Calculated properties

Within r2SCAN with half a core hole, an O atom (neighbours Zn at 1.93 Å (which has 4 O), Zn at 2.04 Å (4 O), Zn at 2.07 Å (4 O), In at 2.18 Å (5 O)) in amorphous In-Zn-O with In:Zn = 1:5 (undefected host, quenched structure no. 3, broadening width 1 eV, energies corrected to reproduce the experimental peak in ZnO) (remark: such values missed their lab check; a learned potential made the glass) is found to have a peak energy of the O K-edge absorption (5th of 5 peaks) of 545.7 eV.